Simulation summary

Within r2SCAN ΔSCF on r2SCAN+rVV10 geometries, a C atom (bonded to 3 H and C; 2.7 Å above the adsorbate-free surface's top heavy atom) of intact adsorbed Ru(EtCp)2 on Ir(111)-(2×2) with 0.25 ML of O in fcc sites (adsorption density 0.98 nm⁻²) (remark: not checked against measurements; partly dissociated, with a bond stretched by over 18%; the hole is probably overscreened in this small cell) is found to have a core-level C 1s binding-energy shift (relative to C bonded to 3 H and C in gaseous Ru(EtCp)2, after adding the adsorbate-free surface's work function) of 0.00 eV and a final-state (screening) part of the C 1s shift (relative to C bonded to 3 H and C in gaseous Ru(EtCp)2, after adding the adsorbate-free surface's work function) of -1.43 eV.
Within RPBE ΔSCF on r2SCAN+rVV10 geometries, a C atom (bonded to H, O and 2 C) of intact adsorbed AlMe2(OiPr) on clean Ru(0001) (adsorption density 0.99 nm⁻²) (remark: not checked against measurements; at best metastable, as a reacted form is lower) is found to have a core-level C 1s binding-energy shift (relative to C bonded to H, O and 2 C in gaseous AlMe2(OiPr), after adding the adsorbate-free surface's work function) of -0.86 eV.
Within r2SCAN ΔSCF on r2SCAN+rVV10 geometries, a C atom (in C4H12NSi; bonded to 3 H and Si; one of 2 alike) of the adsorbed product of the step O-H* + SiMe2(NMe2)2 → O-SiMe2(NMe2)* + HNMe2 on a-SiO2 with OH coverage of 4.1 nm⁻² (adsorption density 0.69 nm⁻²) (remark: not checked against measurements; one small patch, and a learned potential made the glass; the surface is metastable, as it has a lower form; the product may have lower forms) is found to have a C 1s core-level shift with respect to C bound to 3 H and Si in gaseous bis(dimethylamino)dimethylsilane of 0.41 eV, an initial-state C 1s CLS (ref.: C bonded to 3 H and Si in gas-phase BDMADMS) of 0.89 eV and a core-hole screening component of the C 1s XPS chemical shift (relative to C with 3 H and one Si as bonded neighbors in SiMe2(NMe2)2 vapor) of -0.48 eV.
A C atom (bonded to 3 H and C; C-C 1.52 Å; one of 3 alike) of intact adsorbed W(NtBu)2(NMe2)2 on clean (0001) face of Al2O3 in the alpha phase (adsorption density 0.73 nm⁻²) was studied in PBEsol ΔSCF on r2SCAN+rVV10 geometries (remark: not checked against measurements), where its core-level C 1s binding-energy shift (relative to C bonded to 3 H and C in gaseous W(NtBu)2(NMe2)2) equals 0.27 eV.